| Crystal | Space group | Case | Theory | Remark | Result |
|---|---|---|---|---|---|
| zircon-type calcium chromate(VI) | - | - | HSE06 | - | theoretical Eg^dir 3.70 eV |
| Fe5Al6 | I4/mmm | - | r2SCAN, with independent particles | - | extinction coefficient k of the film at 193 nm 2.49; film refractive index at 193 nm 2.06 |
| cubic MgZn7Se8 | F-43m, cubic | - | HSE06 | - | average volume per atom 24 Å³/atom |
| orthorhombic Y3Ag | Pnma, orthorhombic | - | rev-vdW-DF2 | - | heat of formation -0.2 eV/atom |
| orthorhombic In4Sb3P | Pmm2, orthorhombic | - | r2SCAN+rVV10 | - | modulus of rigidity 24 GPa; E 63 GPa |
| cubic Co21Ga2B6 | Fm-3m, cubic | - | revTPSS | - | average volume per atom 9 Å³/atom |
| B3 magnesium selenide | - | - | the Bethe-Salpeter equation (on r2SCAN's bands) | - | lowest singlet exciton binding energy from the Bethe–Salpeter equation 0.174 eV; energy offset ΔE of the lowest optically bright exciton from the lowest singlet state 0.000 meV; splitting between the lowest singlet and the first non-dark singlet 0.000 meV; total oscillator strength of the lowest bright exciton 1.96 per nm³; lowest bright exciton oscillator strength for optimally polarised light 2.0 per nm³; singlet–triplet energy gap ΔEST 15.1 meV |
| orthorhombic Y3Ni4Ga4 | Immm, orthorhombic | - | r²SCAN | the magnetic order is undecided | net spin moment 0.0 Bohr magnetons per atom |
| orthorhombic Rb2Se3 | Cmc21, orthorhombic | - | r2SCAN+rVV10 | - | net spin moment 0.0 Bohr magnetons per atom |
| AcTaO4 | Cmc21 | - | r2SCAN+rVV10 | - | modulus of rigidity 74 GPa; E 191 GPa |
| triclinic Fe6Ti4O15 | P-1, triclinic | - | r2SCAN+U | the magnetic order is undecided | maximum local magnetic moment 3.92 μB; magnetic polarization J 0.71 T; energy change from FM to the most stable non-FM ordering -50 meV per magnetic atom |
| tetragonal HfWO4 | I41/amd, tetragonal | temperature: 300, grain: 20, mass of: Hf, mass: 91.2 | Boltzmann equation in r2SCAN+U, with Hf's mass set to 91.2 | without scattering by spins | r2SCAN+U Boltzmann-transport lattice thermal conductivity κ_lat at room temperature, averaged over x, y and z, with the mass of one element artificially changed 15.12 W m-1 K-1; largest eigenvalue of the κl tensor at room temperature (Peierls–Boltzmann equation, r2SCAN+U, mass of one species rescaled) 15.30 W m-1 K-1; minimum over directions of the lattice thermal conductivity κl at room temperature from r2SCAN+U Boltzmann transport with mass substitution on one element 15.02 W m-1 K-1; lattice thermal conductivity anisotropy ratio κ_max/κ_min at room temperature (BTE, r2SCAN+U, one element's mass changed) 1.02; directionally averaged lattice thermal conductivity of the isotopically pure crystal at room temperature from the Boltzmann transport equation using r²SCAN+U, with an altered atomic mass for one element 15.15 W m-1 K-1; a-axis lattice thermal conductivity at room temperature (BTE, r2SCAN+U, atomic mass of one element modified) 15.02 W m-1 K-1 |
| orthorhombic MgZn2S3 | Imm2, orthorhombic | - | r2SCAN+rVV10 | - | theoretical VBM–CBM gap 3.1 eV |
| Sc4NiGe8 | Pmm2 | - | r²SCAN | - | theoretical VBM–CBM gap 0.0 eV |
| monoclinic CuGeSiP3 | Cc, monoclinic | - | r2SCAN+rVV10 | - | average volume per atom 18 Å³/atom |
| CaCu4P3 | P4/mmm | (112) surface | r²SCAN | - | surface formation energy 0.9 J/m² |